Computed values

Cu3Al4PS6 (R3, No. 146) / r²SCAN / ρ_calc: 3.32 g cm⁻³ / energy relative to the most stable decomposition products: -1 meV/atom / cohesive energy Ec: 4.31 eV/atom
PbMnF8 (C2/m) / r2SCAN+rVV10 / ρ_calc: 5.36 g cm⁻³ / energy relative to the most stable decomposition products: 37 meV/atom / cohesive energy Ec: 3.69 eV/atom
Sr5Ir4As4Br2F4 (P4/nmm) / r2SCAN+rVV10 / ρ_calc: 7.81 g cm⁻³ / energy relative to the most stable decomposition products: -5 meV/atom / cohesive energy Ec: 5.23 eV/atom / electronic DOS g(EF): 0.22 per eV per atom
CaZrSb2 (P-3m1, No. 164) / r²SCAN / ρ_calc: 5.39 g cm⁻³ / energy relative to the most stable decomposition products: 28 meV/atom / cohesive energy Ec: 4.18 eV/atom / electronic DOS g(EF): 0.33 per eV per atom
Ni2RuAl2Te (P4/nmm, No. 129) / r²SCAN / ρ_calc: 6.79 g cm⁻³ / energy relative to the most stable decomposition products: 111 meV/atom / cohesive energy Ec: 4.67 eV/atom / electronic DOS g(EF): 0.57 per eV per atom
Ti33N40 (P-1, No. 2) / r²SCAN / ρ_calc: 4.83 g cm⁻³ / energy relative to the most stable decomposition products: 27 meV/atom / cohesive energy Ec: 6.51 eV/atom / electronic DOS g(EF): 0.27 per eV per atom
Y5Bi2Te4 (R-3m, No. 166) / r2SCAN+rVV10 / ρ_calc: 6.41 g cm⁻³ / energy relative to the most stable decomposition products: 50 meV/atom / cohesive energy Ec: 4.78 eV/atom / electronic DOS g(EF): 0.24 per eV per atom
ErMgPd (P-62m, No. 189) / r²SCAN / ρ_calc: 7.86 g cm⁻³ / energy relative to the most stable decomposition products: -13 meV/atom / electronic DOS g(EF): 0.75 per eV per atom
α-As2Te3 (C2/m) / r2SCAN+rVV10 / ρ_calc: 6.04 g cm⁻³ / energy relative to the most stable decomposition products: -7 meV/atom / cohesive energy Ec: 2.73 eV/atom [lab value: density = 6.25 g/cm³ (monoclinic), cohesive energy = 2.64 eV per atom (heats of formation)]
YPd2Sb (I4/mmm, No. 139) / r²SCAN / ρ_calc: 9.04 g cm⁻³ / cohesive energy Ec: 4.61 eV/atom / electronic DOS g(EF): 0.239 per eV per atom
BaThS3 (Pnma) / r²SCAN / ρ_calc: 5.16 g cm⁻³ / energy relative to the most stable decomposition products: 28 meV/atom / cohesive energy Ec: 5.75 eV/atom
double perovskite La2ZnRhO6 / r²SCAN / ρ_calc: 7.23 g cm⁻³ / energy relative to the most stable decomposition products: -10 meV/atom / cohesive energy Ec: 5.69 eV/atom